{"compound": "BeSiO3", "space_group": "No. 39", "system": "(100) surface plane", "method": "r2SCAN", "surface energy γ [J/m2]": 1.31}
{"compound": "KAu5", "space_group": "P6/mmm", "system": "(21-30) surface", "method": "r2SCAN", "surface energy γ [J/m2]": 0.80}
{"compound": "Ca4YAsS4", "space_group": "Immm", "system": "(150) surface", "method": "r2SCAN+rVV10", "surface energy γ [J/m2]": 0.64}
{"compound": "TaY2C2", "space_group": "No. 164", "system": "(10-13) surface plane", "method": "r2SCAN+D4", "surface energy γ [J/m2]": 1.26}